Within PBE+D3(BJ), ZrPtS4 in C2/m (-1.5% biaxial strain in the (100) plane) is found to have a strain energy per atom of 4.159 meV/atom and a direction-averaged in-plane stress σ_ip (positive for tension) of -2.181 GPa. TiN was studied in r²SCAN, where its density of states within about 0.2 eV of the Fermi energy equals 0.397 states/eV per atom and its average v_F equals 7.452 10⁵ m/s. CoPt7Ni6 in C2/m (+1% uniaxial strain parallel to [001]) was studied in EAM (force field), where its cell volume per atom equals 12.7 Å³/atom. Within PBE+D3(BJ), CdSn3Zn2O6 in P4mm is found to have a unit cell dimension a of 3.958 Å, a unit-cell edge length c of 11.94 Å, a density ρ of 6.170 g cm⁻³ and an average nearest-neighbor distance of 2.143 Å. MgZn2O3 in Cmc21 ((001) in-plane biaxial strain of -1.5%) was studied in PBEsol, where its maximum first-shell bond length around zinc equals 1.976 Å and its out-of-plane strain ε_⊥ for the (001) orientation equals 1.570 %. Within PBE, GaAlO3 in R3 (+0.75% biaxial strain in the (0001) plane) is found to have an out-of-plane strain ε_⊥ for the (0001) orientation of -0.359 %. Sc5In2GaN8 in Cm (+1.5% uniaxial strain parallel to [100]) was studied in LAK, where its m_e* equals 0.48 m0. MgCuO2 in P3m1 (P3m1 site ordering, fraction of unlike pairs = 38%) was studied in PBEsol, where its density of states within about 0.4 eV of the Fermi energy equals 0.373 states/eV per atom, its spin polarization near the Fermi level equals -25.64 %, its highest spin magnetic moment among all atomic sites equals 0.598 μ_B and its total energy with respect to the P3m1 configuration with 25% unlike-atom pairs equals -63.38 meV/atom.